DFT results

- Sc(CH3NC(CH3)NCH2) adsorbed on Al/Sc-terminated Al3Sc(111) precovered with 12.1 N per nm², 1.16 nm² cell: rev-vdW-DF2 (remark: the surface itself rearranges; the layer rearranges into a lower form than its reference; the layer has a lower arrangement that the search missed; may include a further rebuilding of the surface) adsorption-induced work function change -1.55 eV, upper end of the adsorbate's harmonic vibrational spectrum 3075 1/cm
- Ta(110) with adsorbed Si2H6 and no other surface species or termination layer, coverage 0.81 per nm², reacted: split into Si2H2 (on Ta) and 4 × H (on Ta), 4 Si-H bonds opened: r2SCAN+rVV10 work function change upon adsorption -0.15 eV
- EtOH/Al(111) (clean surface), intact molecule, surface coverage 0.91 nm^-2: r2SCAN+rVV10 work function change upon adsorption -0.98 eV
- Ni(CH2CHCH)_ad on the NiAl(110) facet terminated by both Al and Ni in the presence of 12.8 preadsorbed aluminum atoms per nm², simulation cell of 0.94 nm² in the surface plane: rev-vdW-DF2 adsorption-induced work function change -0.31 eV, upper end of the adsorbate's harmonic vibrational spectrum 2981 1/cm